DFT results

Crystal & Symmetry & Method & Bulk modulus [GPa] \\
\hline
CuMg$_2$IrO$_6$ & P1 & DFT (r2SCAN) & 153 \\
Lu$_4$N$_2$S$_3$ & C2/m & DFT (r2SCAN) & 91 \\
Hf$_7$Se & Fm$\bar{3}$m & DFT (r2SCAN) & 104 \\
Hf$_6$FeGa$_2$ & P$\bar{6}$2m & DFT (r2SCAN) & 119 \\
Al$_2$Te$_3$ (aluminium telluride) & Cc & r2SCAN+rVV10 & 31 \\
Y$_2$O$_2$Te (yttrium oxytelluride) & I4/mmm & r2SCAN+rVV10 & 89 \\
CuHf$_3$N$_2$ & P6$_3$/mmc & DFT (r2SCAN) & 197 \\
CuIn$_{32}$As$_7$P$_{24}$ & Cmm2 & r2SCAN+rVV10 & 65 \\